Computed values

| Crystal | System | Method | Remark | Result |
|---|---|---|---|---|
| clean cobalt (0001) surface | reaction Mo(MeCp)(CO)2(NO) → C8H6MoNO3* + H* (by C-H scission; Mo(MeCp)(CO)2(NO) = dicarbonyl(methylcyclopentadienyl)(nitrosyl)molybdenum), 0.84 nm² cell | RPBE//r2SCAN+rVV10 | r2SCAN+rVV10 missed its lab check on barriers; other bonds change too | energy barrier with respect to the adsorbed state 1.65 eV; transition-state level, with the zero of energy at the separated reactants 1.32 eV |
| methyl-functionalized amorphous SiO2 (model of SiOCH) with 2.8 Si-CH3/nm² and 1.4 OH/nm² | reaction O-H* + Si(nBu)(OH)3 → O-Si(nBu)(OH)2* + H2O (Si(nBu)(OH)3 = butyltrihydroxysilane), 1.45 nm² cell | r2SCAN+rVV10 | this method missed its lab check on barriers; one patch of a glass that a learned potential made; the slab may have a lower form | energy barrier with respect to the adsorbed state 1.35 eV; transition-state level, with the zero of energy at the separated reactants 0.23 eV |
| Si(100)-(2×1), with one Cl on each dimer atom | reaction Cl* + AsH3 → AsH2* + HCl, 1.18 nm² cell | optB88-vdW//r2SCAN+rVV10 | r2SCAN+rVV10 missed its lab check on barriers | energy barrier with respect to the adsorbed state 1.19 eV; transition-state level, with the zero of energy at the separated reactants 0.99 eV |
| OH-terminated a-InGaZnO4, 6.9 OH/nm² | etch step *In + *OH + HF(g) + HF(g) → *In-F + HF(g) + H2O(g) (HF turning OH into H2O, with a second HF as the proton's relay, with its F going to In), 1.16 nm² cell | RPBE//r2SCAN+rVV10 | not checked against measurements; a higher saddle may lie on the way; one patch of a glass that a learned potential made; the saddle covers only a later part of the step; the surface is metastable, as it has a lower form | activation energy from the initial state 0.13 eV; relative energy of the transition state, with the separated reactants as zero -1.34 eV; overall energy barrier, desorption included (largest energy rise from any state to any later state) 0.85 eV |
| Si0.5Ge0.5(100)-(2×1), with one H on each dimer atom | reaction Ge-H* + GeH4 → Ge-GeH3* + H2, 1.22 nm² cell | ωB97M-V//r2SCAN+rVV10 | r2SCAN+rVV10 missed its lab check on barriers; one random arrangement of the alloy | energy barrier with respect to the adsorbed state 2.40 eV; transition-state level, with the zero of energy at the separated reactants 2.12 eV |
| amorphous HfO2 film surface with an areal OH density of 6.7/nm² | reaction OH* + BuCCH → C6H9* + H2O (BuCCH = 1-hexyne), 1.19 nm² cell | r2SCAN+rVV10 | this method missed its lab check on barriers; one patch of a glass that a learned potential made | energy barrier with respect to the adsorbed state 1.02 eV; transition-state level, with the zero of energy at the separated reactants 0.02 eV |
| otherwise H-covered 4H-SiC(0001) with bilayer steps | reaction SiCl2(g) + CH3* → CH2(SiHCl2)* (insertion in a surface bond) at a surface C atom at a step's edge, a neighbouring C bears H, 2.62 nm² cell | rev-vdW-DF2//r2SCAN+rVV10 | not checked against measurements | activation energy with respect to the adsorbed reactant 2.02 eV; ΔE‡ measured from the infinitely separated reactants 1.56 eV; ΔE‡_rev 2.85 eV; overall barrier height, largest energy difference between any state and a later, higher one 2.02 eV |
| β-Si3N4 (0001) surface with NH2 and NH densities of 6.0 and 6.0 nm⁻², respectively | reaction N-SiH2Cl* + N2H4 → N-SiH2(NHNH2)* + HCl (co-reactant's ligand exchange; following N-H* + SiH2Cl2 → N-SiH2Cl* + HCl; the grafted Si is bonded to one NH of the surface), 1.50 nm² cell | HSE06-D3(BJ)//r2SCAN+rVV10 | r2SCAN+rVV10 missed its lab check on barriers | activation energy with respect to the adsorbed reactant 0.45 eV; ΔE‡ measured from the infinitely separated reactants 0.06 eV |